Calculated properties

YScTe2Se2 (P-1), temperature: 600, bands: hse06, carriers: electrons, doping: 19 by AMSET without the carriers' screening of phonons (r2SCAN's bands fitted to HSE06's, with spin-orbit coupling) => AMSET thermopower at n = 10¹⁹ cm⁻³ and T = 600 K -437 uV/K, AMSET-calculated power factor (PF) at 600 K, maximised over electron concentration 43.7 μW/(cm K²), AMSET power factor at 600 K and optimal electron doping along the most favourable axis 129.5 μW/(cm K²), AMSET n-type PF_best/PF_worst at 600 K and the optimal doping for the best axis 243.4, zT_max (n-type, 600 K, assumed κ_lat) 1.46